Calculated properties

| Formula | Space group | Case | Method | Phonon frequency at 50% of cumulative κ$_{lat}$ (grain size 100 nm) [1/cm] | Phonon frequency at 90% of cumulative κ$_{lat}$ (grain size 100 nm) [1/cm] |
|---|---|---|---|---|---|
| cubic ZrS$_{2}$ | Fd$\bar{3}$m, no. 227 | at 300 kelvin | r²SCAN | 60 | 98 |
| monoclinic Nb$_{2}$O$_{3}$ | C2/c, no. 15 | at 600 kelvin | r²SCAN | 116 | 241 |
| monoclinic europium tantalate | C2/c | temp. 600 K | r²SCAN | 81 | 404 |
| trigonal MgRu$_{2}$O$_{6}$ | P321, no. 150 | at 600 kelvin | r²SCAN | 102 | 231 |
| orthorhombic BaBiO$_{2}$I | Cmcm, no. 63 | at 600 kelvin | r²SCAN | 45 | 325 |
| orthorhombic MgGaF$_{5}$ | P2$_{1}$2$_{1}$2$_{1}$, no. 19 | at 600 kelvin | r²SCAN | 66 | 189 |
| hexagonal AgCuGa$_{2}$O$_{4}$ | P$\bar{6}$m2, no. 187 | at 300 kelvin | r²SCAN | 119 | 260 |
| rhombohedral BaGe$_{7}$P$_{12}$ | R$\bar{3}$, no. 148 | at 300 kelvin | r²SCAN | 68 | 154 |
| rhombohedral NdAlO$_{3}$ | - | at 300 kelvin | r²SCAN | 233 | 507 |
| trigonal Mn$_{2}$PS$_{6}$ | P$\bar{3}$1m, no. 162 | at 300 kelvin | r2SCAN+rVV10 | 128 | 230 |
| tetragonal GaCrSbO$_{6}$ | P4$_{2}$nm, no. 102 | at 300 kelvin | r2SCAN+U | 119 | 259 |
| tolovkite (IrSbS) | P213 | at 600 K | r²SCAN | 76 | 123 |